Simulation summary

Compound	Symmetry	Case	Functional	Theoretical band-gap energy [eV]
LaBiAl2O6	R3, rhombohedral	(0001) biaxial strain, ε = +2%	WC	3.25